First-principles data

At the DFT-r2SCAN level, SrCaCu2As2 in No. 164 shows a conduction-band density-of-states effective mass of 2.8 m_0, a 300 K effective density of conduction-band states N_C of 1.2e+20 cm⁻³, a splitting between the lowest and second-lowest conduction bands of 0.17 eV, an effective mass of a hole (m*_h) of 0.20 m_0, a valence band DOS mass of 0.40 m_0 and a N_v at 300 K of 6.2e+18 cm⁻³.
At the DFT-r2SCAN level, Sr2NdTaO6 in No. 14 shows a conduction-band density-of-states effective mass of 0.78 m_0, a 300 K effective density of conduction-band states N_C of 1.7e+19 cm⁻³, a splitting between the lowest and second-lowest conduction bands of 0.10 eV, an effective mass of a hole (m*_h) of 5.7 m_0, a valence band DOS mass of 12 m_0 and a N_v at 300 K of 1.1e+21 cm⁻³.
At the r2SCAN+rVV10 level, Cs2HgBr4 in No. 14 shows a conduction-band density-of-states effective mass of 0.61 m_0, a 300 K effective density of conduction-band states N_C of 1.2e+19 cm⁻³, a splitting between the lowest and second-lowest conduction bands of 0.23 eV, an effective mass of a hole (m*_h) of 2.3 m_0, a valence band DOS mass of 4.1 m_0 and a N_v at 300 K of 2.1e+20 cm⁻³.
According to DFT-r2SCAN, LaSnF5 in No. 15 has a conduction-band density-of-states effective mass of 3.0 m_0, a 300 K effective density of conduction-band states N_C of 1.3e+20 cm⁻³, a splitting between the lowest and second-lowest conduction bands of 0.32 eV, an effective mass of a hole (m*_h) of 2.2 m_0, a valence band DOS mass of 2.2 m_0 and a N_v at 300 K of 8.3e+19 cm⁻³.